zinc platinum antimonide (ZnPtSb) [F-43m]
functional: DFT (PBEsol)
phonon-limited resistivity at 300 K: 12 μΩ cm

beryllium mercury sulfide (BeHgS2) [Cm]
functional: MACE-MPA-0 (machine-learned potential)
bulk modulus: 63 GPa

strontium tungsten oxide (SrW2O6) [C2/m], (001) biaxial strain, ε = -0.5%
functional: HSE06 hybrid DFT
remark: without LO-TO splitting
highest zone-center phonon frequency: 799 cm-1

strontium rhodium phosphide (SrRhP) [P-6m2]
functional: r2SCAN meta-GGA
density of states within about 0.2 eV of the Fermi level: 0.837 states/eV per atom

BaMoO4 (barium molybdate) [I4_1/amd]
functional: r2SCAN meta-GGA
remark: doubtful
lattice thermal conductivity along the c axis at 300 K: 4.110 W/(m K)

Ba-Ca-Zn-Bi compound BaCaZnBi2 [Cmc2_1]
functional: r2SCAN meta-GGA
remark: without LO-TO splitting
highest zone-center phonon frequency: 214 cm-1

GaN (gallium nitride), +2.4% [11-20] uniaxial strain, lateral dimensions fixed
functional: rMS-RPBEl
calculated band gap: 1.7 eV
experimental value: unstrained GaN (P63mc): band gap 3.39 eV (bulk)

lanthanum zinc silicide (La3Zn2Si) [P4/mmm]
functional: DFT (PBEsol)
formation energy: -0.4 eV/atom

scandium nitride (Sc2N) [I4_1/amd]
functional: DFT (PBEsol)
volume: 16 Å³/atom

Ir-Pt compound IrPt4 [I4/m]
functional: DFT (PBEsol)
calculated band gap: 0.0 eV

HfTaNbAu [I4/mmm]
functional: DFT (PBEsol)
density of states within about 0.4 eV of the Fermi level: 0.845 states/eV per atom
shear modulus (Hill average): 58.01 GPa
Young's modulus (Hill average): 156.8 GPa
highest zone-centre vibration of the computed cell: 218.1 cm⁻¹
energy of mixing from Ta2NbAu and Hf2NbAu in the P4/mmm structure: -6.421 meV/atom
Poisson's ratio (Hill average): 0.352

CdHg2S3TeZn [Amm2], shear strain of +2.25% between the [010] and [001] directions
functional: Stillinger-Weber (force field)
energy relative to the unstrained cell: 1.337 meV/atom
shear stress: 0.738 GPa

AlB2P3 [P3m1], +1.5% uniaxial deformation along [0001]
functional: r2SCAN meta-GGA
remark: without LO-TO splitting
highest zone-center phonon frequency: 742 cm-1

CuGaW2O6 [R3], +1.6% biaxial strain in the (0001) plane
functional: r2SCAN meta-GGA
density of states within about 0.2 eV of the Fermi level: 0.552 states/eV per atom
energy relative to the unstrained cell: 5.022 meV/atom
mean in-plane stress, positive in tension: 4.606 GPa

AsCa2PS6 [R3], (0001) biaxial strain, ε = -1%
functional: rVV10
remark: without LO-TO splitting
highest zone-center phonon frequency: 535 cm-1

radium barium selenide (RaBaSe2) [R-3m]
functional: SOGGA
mean electron effective mass: 0.40 m_e

As2Ca3P [P-62m]
functional: HSE06 hybrid DFT
formation energy: -1.2 eV/atom

half-Heusler AuScSn [F-43m], -2% uniaxial deformation along [001]
functional: PET-OMat-S (machine-learned potential)
energy relative to the unstrained cell: 2.140 meV/atom
uniaxial stress, positive in tension: -1.517 GPa

cesium silver aluminum chloride (Cs2AgAlCl6) [Fm-3m], constrained to the Cs2KAlCl6 lattice
functional: r2SCAN+D3(BJ)
lowest optical phonon at the zone centre (negative if imaginary): 26.51 cm⁻¹
mean electronic relative permittivity: 2.972
long-wavelength refractive index (mean over directions): 1.724
birefringence (extraordinary less ordinary index): 0.000

strontium iridium arsenide (SrIrAs) [P6_3/mmc]
functional: rSCAN
formation energy: -0.8 eV/atom

InAlTe2 [R-3m]
functional: DFT-LDA
formation energy: -0.3 eV/atom

barium lanthanum titanium oxide (BaLaTi2O6) [P4/mmm]
functional: r2SCAN meta-GGA
lattice constant a: 3.970 Å
lattice constant c: 7.905 Å
density: 6.237 g/cm³
mean distance to the nearest neighbour: 2.132 Å

zirconium ruthenium germanide (Zr2RuGe) [P2_1/m]
functional: HSE06 hybrid DFT
density of states within about 0.2 eV of the Fermi level: 0.254 states/eV per atom

Lu-Rh-Ni compound Lu3RhNi2 [P4/mmm]
functional: AM05
density of states within about 0.2 eV of the Fermi level: 0.582 states/eV per atom

Hg2SeTe2Zn [P3m1]
functional: DFT (PBEsol)
volume: 30 Å³/atom

In-Rh-Ga compound In3RhGa2 [Immm], constrained to the Mg3RhGa2 lattice
functional: DFT (PBEsol)
lowest optical phonon at the zone centre (negative if imaginary): 37.95 cm⁻¹

cadmium hafnium oxide (Cd2HfO4) [C2/m], (001) biaxial strain, ε = +2.25%
functional: DFT (PBEsol)
volume: 14 Å³/atom

B3 beryllium sulfide, (110) biaxial strain, ε = +2%
functional: PET-MAD-S 1.6 (machine-learned potential)
remark: without LO-TO splitting
highest zone-center phonon frequency: 558 cm-1

strontium hafnium selenide (Sr2HfSe4) [Pbam]
functional: DFT (PBEsol)
formation energy: -1.7 eV/atom

As2In7P2Sb3 [I-4m2]
functional: HSE06 hybrid DFT
remark: doubtful: it includes the strain energy of another functional's geometry
formation energy: -0.3 eV/atom

cubic perovskite barium zirconate
functional: DFT-LDA
lowest optical phonon at the zone centre (negative if imaginary): 91.55 cm⁻¹
mean electronic relative permittivity: 4.921
long-wavelength refractive index (mean over directions): 2.218
birefringence (extraordinary less ordinary index): 0.000
experimental value: electronic permittivity 4

At2CsKSe6 [R3]
functional: PET-MAD-S 1.6 (machine-learned potential)
lowest optical phonon at the zone centre (negative if imaginary): 11.98 cm⁻¹